Task: estimate the r²SCAN result for substitutional phosphorus on the fluorine site in fluorite calcium difluoride.
Answer: distance between P and its nearest neighbor Ca in the -2 charge state 2.52 Å and magnitude of the P displacement from its lattice site for defect charge -2 0.70 Å